Computed values

* Ni3Zn2In [P4/mmm]: DFT (r2SCAN) 5p orbital population per In atom (occupied states) 2.6, DOS-weighted average of E − E_F over occupied In 5p states -4.30 eV
* MgZr2Al3 [R-3m]: DFT (r2SCAN) 4d orbital population per Zr atom (occupied states) 3.2, DOS-weighted average of E − E_F over occupied Zr 4d states -1.37 eV, 3p orbital population per Al atom (occupied states) 2.5, DOS-weighted average of E − E_F over occupied Al 3p states -3.01 eV